At the r2SCAN meta-GGA level, orthorhombic InLiGeO4 (Pnma) shows an E above hull of 0.0 meV per atom, a crystal binding energy relative to isolated atoms of 4.72 eV per atom and a theoretical density of 5.25 g/cm³.
According to r2SCAN meta-GGA, monoclinic Al13Co4 (C2/m) has an avg. Bader vol. (Co) of 27.8 Å³ and an avg. Bader vol. (Al) of 9.7 Å³.
According to r²SCAN+rVV10, hexagonal Y3P2Te (P6_3/mmc) has an unscreened Drude ħω_p of 3.12 eV, a minimum unscreened ħω_p over polarizations of 0.58 eV, a lowest bulk plasmon energy of 16.34 eV, an interband threshold energy E_ib of 0.85 eV, a solar-weighted absorptance of an optically thick sample of 63 % and a luminous transmittance of a 10 nm thick film of 55 %.
According to r2SCAN meta-GGA, TlAsF4 (C2) has an arsenic 4p occupation number per atom of 1.4, an As 4p-band center vs. VBM (occupied states) of -4.13 eV, a fluorine 2p occupation number per atom of 5.6 and a F 2p-band center vs. VBM (occupied states) of -3.38 eV.
At the r2SCAN meta-GGA level, Sc7Ni2S2 (Imm2) shows a volume of 18.7 Å^3/atom.
According to r2SCAN meta-GGA, hexagonal Au3Ta (P-6m2) has an avg. Bader vol. (Ta) of 15.1 Å³ and an avg. Bader vol. (Au) of 18.5 Å³.
At the r²SCAN+U level, tetragonal FeTl4F6 (P4/mnc) shows an absolute local spin moment on Fe including SOC of 3.42 μB.
At the r²SCAN shifted to the HSE06 gap level, triclinic Ag4NaF7 (P1) shows a theoretical absorption onset energy minus bandgap of 0.03 eV, a photon energy at which the direct absorption coefficient reaches 10 μm⁻¹ of 1.84 eV, a 589 nm absorption coefficient due to k-conserving transitions of 43 per μm and a theoretical maximum power conversion efficiency of a 0.5 μm thick solar cell from direct absorption of 26.2 %.